Calculated properties

Crystal & Space group & Theory & Remark & ω_max(Γ) [cm^-1] \\
\hline
titanium zirconium carbide (Ti2ZrC) & #194 & PET-OMat-S (machine-learned potential) & without LO-TO splitting & 626 \\
Ga2Al2B3N7 & #44 & SevenNet-0 (machine-learned potential) & without LO-TO splitting & 1093 \\
GaB2NP2 & #156 & HSE06 & without LO-TO splitting & 940 \\
RbOsF6 & R-3m & PET-OMat-S (machine-learned potential) & without LO-TO splitting & 627 \\
Pb3Hg2SSe4 & #160 & PET-OMat-S (machine-learned potential) & without LO-TO splitting & 189 \\
LaTaN2O & #154 & MACE-MPA-0 (machine-learned potential) & without LO-TO splitting & 892 \\
Ca-Mg-Pd-Al compound Ca2MgPd4Al3 & #115 & MACE-MPA-0 (machine-learned potential) & without LO-TO splitting & 285 \\
Ga7PAs2Sb4 & #160 & PET-OMAD-S (machine-learned potential) & without LO-TO splitting & 338 \\
Mo-Ni compound MoNi8 & #139 & PET-OMat-S (machine-learned potential) & without LO-TO splitting & 281 \\
Co-Ag-Cu compound Co3Ag4Cu & #10 & PET-OMat-S (machine-learned potential) & without LO-TO splitting & 225 \\
zirconium copper arsenide (Zr2CuAs2) & #194 & PBEsol & without LO-TO splitting & 302 \\
Ag-Cu-Co-Sn compound Ag2Cu3CoSn2 & #6 & PET-OMat-S (machine-learned potential) & without LO-TO splitting & 200 \\
SrLi2Se2 & I41/amd & SevenNet-0+D3(BJ) (machine-learned potential) & without LO-TO splitting & 494 \\
Rh5NiAl6 & Cmmm & PBEsol & without LO-TO splitting & 402 \\
Mn-Pt-Pd-Cu compound MnPtPdCu & #216 & PET-OMat-S (machine-learned potential) & not the ground state; without LO-TO splitting & 211 \\
Ni-Fe-Ga compound Ni4FeGa5 & #123 & PET-OMat-S (machine-learned potential) & without LO-TO splitting & 241 \\
U-Pb compound UPb2 & #65 & PET-OMat-S (machine-learned potential) & without LO-TO splitting & 110 \\
SrPtS2O & #63 & PBEsol & without LO-TO splitting & 544 \\
C4H5BrN2O & #2 & r²SCAN+D3(BJ) & without LO-TO splitting & 3620 \\
La-Li-In compound LaLiIn & #194 & PET-MAD-S 1.6 (machine-learned potential) & without LO-TO splitting & 351 \\
C7H3F2Sb & #11 & PET-MAD-S 1.6+D3(BJ) (machine-learned potential) & without LO-TO splitting & 3243 \\
rubidium tin telluride (RbSnTe2) & #140 & SevenNet-l3i5 (machine-learned potential) & without LO-TO splitting & 118 \\
ScPdLiAl & I-4m2 & MACE-MPA-0 (machine-learned potential) & without LO-TO splitting & 366 \\
ordered Ba0.5Sr0.25Ca0.25Te & #10 & N12 & without LO-TO splitting & 158 \\